DFT results

CoCu in P4/nmm, at 10 GPa by SCAN+rVV10 (remark: doubtful: it includes the strain energy of another functional's geometry) → relative enthalpy ΔH vs. the P-3m1 polymorph 30.28 meV atom⁻¹